Task: estimate the PBEsol result for Ba2O6SnZr [No. 87].
Answer: cell volume per atom 14.3 Å3/atom